Calculations on the etch step (*N)SiF3 + HCl(g) → *NH + SiClF3(g) (HCl breaking the last Si-N back bond; once the site has reacted with 2 HF) on amorphous Si3N4 slab bearing 4.3 NH2 and 4.3 NH per square nanometer of surface (Si center with bond distances of 1.58, 1.58 and 1.58 Å to F and 1.67 Å to N before reaction, 1.67 Å bond cleaved, 1.16 nm² simulation cell) with r2SCAN+rVV10 (remark: not checked against measurements; its edge-sharing tetrahedra may be unusually reactive; one patch of a glass that a learned potential made; one site of one small amorphous model; the surface is metastable, as it has a lower form) yield an E(separated products) − E(separated reactants) of 0.41 eV, a ΔE_rxn from isolated reactants to adsorbed products (before desorption) of 0.05 eV and a desorption energy of the gas-phase product of 0.36 eV.
With RPBE//rev-vdW-DF2, we obtain for the reaction cyclo[CCHCHCHCHCH]* + O* → cyclo[CCHCHCCHCH]* + OH* on W(110) (remark: not checked against measurements) a reaction energy with each species adsorbed separately of 1.25 eV.
With rev-vdW-DF2, we obtain for the reaction Zn(C2H5)2F* → Zn(C2H5)F* + C2H5* on Ru(0001) (remark: this method puts whole depositions too far uphill) a reaction energy with each species adsorbed separately of -0.53 eV.
Calculations on the reaction CH* → C* + H* on Co/Si-terminated CoSi(100) with r2SCAN+rVV10//rev-vdW-DF2 (remark: not checked against measurements; the surface itself rearranges; the slab's lower magnetic state isn't used) yield a reaction energy with each species adsorbed separately of 1.25 eV.
Calculations on the reaction O-H* + MoCl5 → O-MoCl4* + HCl at a full inhibitor layer of (dimethylamino)trimethylsilane (bound by SiMe3(NMe2) + H* → SiC3H9* + C2H7N; 2.8 per nm²) on amorphous SiO2 film surface with an areal OH density of 4.1/nm² (1.45 nm² surface unit cell) with r2SCAN+rVV10 (remark: not checked against measurements; one patch of a glass that a learned potential made; the slab has a lower form) yield a ΔE, separated reactants → adsorbed products of 1.31 eV.
With RPBE//rev-vdW-DF2, we obtain for BHCl2* dissociation to BCl2* + H* at the (111) surface of copper (remark: not checked against measurements) a reaction energy with each species adsorbed separately of 0.19 eV.
Calculations on the surface reaction CH3NH_ads → CH3_ads + NH_ads over Ni(111) with optB88-vdW//rev-vdW-DF2 (remark: not checked against measurements) yield a reaction energy with each species adsorbed separately of -0.35 eV.
Calculations on the ligand transfer F* + BBr3 → Br* + BFBr2, which hands Br to a top Al atom (originally bonded to 5 F) on α-AlF3(01-12) at its fivefold site (1.92 nm² cell) with HSE06-D3(BJ)//r2SCAN+rVV10 (remark: not checked against measurements; the ligand ends on another atom) yield an E_rxn, isolated reactants to isolated products of -0.36 eV and a product desorption energy of 0.96 eV.
With rev-vdW-DF2, we obtain for the formation of AlH* and Me-amd* from AlH(Me-amd)* on the NiAl(110) surface terminated by aluminum and nickel (Me-amd: N,N'-dimethylacetamidinate) (remark: this method puts whole depositions too far uphill) a reaction energy with each species adsorbed separately of 0.66 eV.
Calculations on the reaction HfCl4 → HfCl3* + Cl* at a full inhibitor layer of aniline (bound by aniline → C6H6N* + ½ H2; 2.6 per nm²) on clean Mo(110) (1.54 nm² surface unit cell) with r2SCAN+rVV10 (remark: not checked against measurements; the inhibitors move aside, over an unknown barrier) yield a ΔE, separated reactants → adsorbed products of -0.49 eV.
Calculations on the reaction SiH3SiH2SiH2* → SiH2SiH2* + SiH3* on Si-terminated IrSi(011) (axes b < a < c) with optB88-vdW//rev-vdW-DF2 (remark: not checked against measurements; an adsorbate has partly split; a pose with a barely broken bond is lower) yield a reaction energy with each species adsorbed separately of -0.91 eV.
Calculations on the reaction Rh(EtCp)(CO)2* → Rh(CO)2* + (EtCp)* on Rh(111) with r2SCAN+rVV10//rev-vdW-DF2 (remark: this method puts whole depositions too far uphill; the slab's lower magnetic state isn't used) yield a reaction energy with each species adsorbed separately of -0.96 eV.
Calculations on the reaction SiH3Cl* → SiH2Cl* + H* on Ni/Si-terminated NiSi(010) (axes b < a < c) with RPBE//rev-vdW-DF2 (remark: not checked against measurements) yield a reaction energy with each species adsorbed separately of -0.55 eV.
With r2SCAN+rVV10, we obtain for the reaction BH* → B* + H* (decomposition of an adsorbed fragment; the group's H moves to a surface Ge atom that is three or more bonds from its site) bridging neighbouring atoms of two dimers in one row (Ge and Ge) on otherwise clean Si(001)-2×1, with its top layer of Ge (2.36 nm² cell) (remark: not checked against measurements; the reference surface relaxed to a lower form; the surface rearranged as it relaxed) a ΔE_rxn, product at the best site found of 0.75 eV.
With optB88-vdW//rev-vdW-DF2, we obtain for the reaction Ir(EtCp)(cod)* → Ir(cod)* + (EtCp)* on Al/Ir-terminated IrAl(110) (cod: 1,5-cyclooctadiene) (remark: this method puts whole depositions too far uphill) a reaction energy with each species adsorbed separately of -1.89 eV.
Calculations on CCHC* → CHC* + C* on Ir(211) with optB88-vdW//rev-vdW-DF2 (remark: not checked against measurements) yield a reaction energy with each species adsorbed separately of -0.41 eV.
Calculations on the reaction N (adatom) + Ge (top layer) → N (top layer) + Ge (adatom) (an adatom's exchange into the top layer) on clean germanium (001) surface with a 2×1 reconstruction (surface cell area 2.56 nm²) with rev-vdW-DF2//r2SCAN+rVV10 (remark: not checked against measurements; its electronic state is in doubt) yield a ΔE_rxn, product at the best site found of -0.20 eV.
Calculations on the elementary step MoH2* + H* → MoH* + H2* on β-Mo2N(001) with mixed Mo/N termination with r2SCAN+rVV10//rev-vdW-DF2 (remark: this method puts whole depositions too far uphill) yield a reaction energy with each species adsorbed separately of 0.91 eV.
Calculations on the reaction Ge-O + H2 → Ge-H + H-O of one molecule with one Ge-O bond in amorphous GeO2 (lowest found in a search over such bonds) with rev-vdW-DF2 on r2SCAN+rVV10 geometries (remark: the same calculation in r2SCAN+rVV10 missed its lab check on reaction energies; a learned potential made the glass; reducing the cations instead may be far more favourable) yield a reaction energy relative to the gas-phase molecule and the pristine glass (negative = exothermic) of -0.77 eV.
With r2SCAN+rVV10, we obtain for the reaction Si-O + NH3 → Si-NH2 + H-O of one molecule with one Si-O bond in carbon-doped oxide (SiCOH) with two CH3 for every three Si (amorphous Si27C18O45H54 model) (breaking one 1.63 Å bond, chosen for its low saddle-point energy, between an attacked Si with 4 O ligands and a leaving O linking 2 Si at an angle of 126°) (remark: this method missed its lab check on reaction energies; the glass is a bond-switching model) a reaction energy relative to the gas-phase molecule and the pristine glass (negative = exothermic) of 0.06 eV.
Calculations on the surface step Ta(CH3)3Cl2* + Al(CH3)3* → Al(CH3)3Cl* + Ta(CH3)3Cl* on the aluminum-terminated (110) face of Al3Ta with r2SCAN+rVV10//rev-vdW-DF2 (remark: this method puts whole depositions too far uphill; an adsorbed state has a lower form, perhaps behind a barrier) yield a reaction energy with each species adsorbed separately of -1.29 eV.
Calculations on the reaction Si-O + H2O → Si-OH + H-O of one molecule with one Si-O bond in amorphous phase of ZrSiO4 (at one 1.67 Å bond chosen for a low-energy saddle point, where the Si under attack has 4 O neighbours and the leaving O has 1 Si and 2 Zr, its other bonds lying at 98° and 105° to this one) with PBE0-D3(BJ) on r2SCAN+rVV10 geometries (remark: the same calculation in r2SCAN+rVV10 missed its lab check on reaction energies; a learned potential made the glass; the search is unsure in glasses with a metal) yield a reaction energy relative to the gas-phase molecule and the pristine glass (negative = exothermic) of -0.56 eV.
With ωB97M-V//r2SCAN+rVV10, we obtain for the reaction [C4H10O3P]* + Mo(cht)(CO)3 → [C4H10O3P]Mo(cht)(CO)2* + CO (Mo(cht)(CO)3 = tricarbonyl(cycloheptatriene)molybdenum) at a full inhibitor layer of butylphosphonic acid (bound by BuPO3H2 + OH* → PC4H10O3* + H2O; 5.4 per nm²), less one molecule per cell, on amorphous Al2O3 film surface with an areal OH density of 7.2/nm² (1.11 nm² surface unit cell) (remark: not checked against measurements; one patch of a glass that a learned potential made; the reference layer relaxed to a lower form; the separated products may be too high; the slab has a lower form) a ΔE, separated reactants → separated products of 1.42 eV.
Calculations on CNH* → NH* + C* on Hf/N-terminated HfN(100) with RPBE//rev-vdW-DF2 (remark: not checked against measurements; the program warned about an electronic state) yield a reaction energy with each species adsorbed separately of 0.51 eV.
With r2SCAN+rVV10, we obtain for the reaction Si-N + H2O → Si-OH + H-N of one molecule with one Si-N bond in non-crystalline SiCN hydrogenated to 21 at.% H (cell formula Si46N32C26H28) (at one 1.79 Å bond picked for a low transition state and for a low product, with the attacked Si bonded to 1 H and 3 N, and the leaving N to 3 Si at angles of 89° and 120° to the bond) (remark: this method missed its lab check on reaction energies; the glass is a bond-switching model; this glass's gap and easiest reactions may be those of defects) a reaction energy relative to the gas-phase molecule and the pristine glass (negative = exothermic) of -1.79 eV.
Calculations on the reaction O-H* + O-GaEt2* → (O)2GaEt* + C2H6 (later ligand exchange; following O-H* + GaEt3 → O-GaEt2* + C2H6; the grafted Ga is bonded to one O and one OH of the surface) on hydroxylated (010) surface of β-Ga2O3 with terminal and bridging OH densities of 5.8 and 5.8 nm⁻², respectively (surface cell area 1.37 nm²) with r2SCAN+rVV10 (remark: not checked against measurements) yield a net reaction energy to the desorbed, separated products of -0.19 eV, an overall reaction energy to separated products, best site found of -0.36 eV, a ΔE_rxn (adsorbed products, before desorption) of -0.58 eV and a desorption energy of the gaseous product of 0.40 eV.
With rev-vdW-DF2, we obtain for the dissociation of adsorbed C2H5 into adsorbed CH3CH and H on the Al/Co-terminated CoAl(110) surface (remark: not checked against measurements) a reaction energy with each species adsorbed separately of -0.45 eV.
With r2SCAN+rVV10, we obtain for the reaction SiH3Me → SiH2Me* + H* (opening one of the surface's Si-Si bonds; SiH3Me = methylsilane) on Si(100)-(2×1), with one H on each dimer atom (1.18 nm² cell) (remark: not checked against measurements) a ΔE, separated reactants → adsorbed products of -0.25 eV.
With optB88-vdW//r2SCAN+rVV10, we obtain for the reaction [C5H13O2Si]* + HfCl4 → Cl* + [C5H13O2Si]HfCl3* at a full inhibitor layer of trimethoxy(propyl)silane (bound by Si(nPr)(OMe)3 + H* → SiC5H13O2* + CH4O; 2.3 per nm²), less one molecule per cell, on hydroxylated monoclinic ZrO2(-111), with 4.5 bridging OH per nm² (1.33 nm² cell) (remark: not checked against measurements; other bonds change too) a ΔE, separated reactants → adsorbed products of -0.98 eV.
With rev-vdW-DF2, we obtain for Al(CH3)3I* → Al(CH3)2I* + CH3* on Al/Sc-terminated Al3Sc(111) (remark: this method puts whole depositions too far uphill; an adsorbate has partly split) a reaction energy with each species adsorbed separately of -0.38 eV.
With HSE06-D3(BJ)//r2SCAN+rVV10, we obtain for the reaction NH2* + H* → NH3(g) (recombinative desorption) at two neighbouring top atoms (Sc-NH2 and Ga-H) on H-terminated GaN(0001) apart from the reaction site (75% H coverage of the top-layer atoms, lateral cell area 1.05 nm²) (remark: not checked against measurements; the surface rearranged as it relaxed) a net reaction energy to the desorbed, separated products of 3.20 eV, a ΔE_rxn (adsorbed products, before desorption) of 1.61 eV and a desorption energy of the gaseous product of 1.60 eV.
Calculations on Br* + Si3H8* → HBr* + SiH3SiH2SiH2* on Si-terminated TaSi2(10-12) with optB88-vdW//rev-vdW-DF2 (remark: not checked against measurements) yield a reaction energy with each species adsorbed separately of 0.65 eV.